Calculations on AlInN3Sc [Cm] with DFT-PBEsol yield a mean interatomic distance between aluminum and its 4 nearest neighbouring atoms of 1.925 angstrom.

Calculations on AlInO3 [Cm] with DFT-PBE yield a mean interatomic distance between aluminum and its 4 nearest neighbouring atoms of 1.890 angstrom.

With DFT-PBE, we obtain for ordered Al0.75In0.25P0.5As0.5 [Fmm2] a mean interatomic distance between aluminum and its 4 nearest neighbouring atoms of 2.438 angstrom.

With DFT-r2SCAN, we obtain for Al2LaLu5O12 [Cm] a mean interatomic distance between aluminum and its 4 nearest neighbouring atoms of 1.773 angstrom.

With DFT-r2SCAN, we obtain for ordered Al0.25In0.75P0.5As0.5 [P1] a mean interatomic distance between aluminum and its 4 nearest neighbouring atoms of 2.437 angstrom.

With DFT-PBE, we obtain for AlIn2N3 [Cmc21] a mean interatomic distance between aluminum and its 4 nearest neighbouring atoms of 1.913 angstrom.

With DFT-r2SCAN, we obtain for ordered In0.75Al0.125Ga0.125P0.25Sb0.75 [Imm2] a mean interatomic distance between aluminum and its 4 nearest neighbouring atoms of 2.659 angstrom.

Calculations on Al6As4PSb [Cm] with DFT-PBEsol yield a mean interatomic distance between aluminum and its 4 nearest neighbouring atoms of 2.478 angstrom.

With DFT-PBEsol, we obtain for ordered Al0.25Ga0.75P0.75As0.25 [Amm2] a mean interatomic distance between aluminum and its 4 nearest neighbouring atoms of 2.384 angstrom.

With DFT-PBE, we obtain for CdZnAl3GaO8 [P-1] a mean interatomic distance between aluminum and its 4 nearest neighbouring atoms of 1.875 angstrom.

Calculations on Al2As3In4Sb3 [Cm] with DFT-PBE yield a mean interatomic distance between aluminum and its 4 nearest neighbouring atoms of 2.607 angstrom.

Calculations on AlAs3In2 [Cmc21] with DFT-PBEsol yield a mean interatomic distance between aluminum and its 4 nearest neighbouring atoms of 2.460 angstrom.

Calculations on AlGa6In4N12Sc [Cm] with DFT-PBE yield a mean interatomic distance between aluminum and its 4 nearest neighbouring atoms of 1.944 angstrom and a mean interatomic distance between scandium and its 4 nearest neighbouring atoms of 2.096 angstrom.

Calculations on AlB5GaInN8 [Pm] with DFT-PBEsol yield a mean interatomic distance between aluminum and its 4 nearest neighbouring atoms of 1.825 angstrom and a mean interatomic distance between indium and its 4 nearest neighbouring atoms of 2.022 angstrom.

With DFT-PBEsol, we obtain for Ga4Al3InP8 [Pm] a mean interatomic distance between aluminum and its 4 nearest neighbouring atoms of 2.368 angstrom and a mean interatomic distance between indium and its 4 nearest neighbouring atoms of 2.500 angstrom.

Calculations on ordered Al0.25In0.5Ga0.25Se [I222] with DFT-r2SCAN yield a mean interatomic distance between aluminum and its 4 nearest neighbouring atoms of 3.275 angstrom.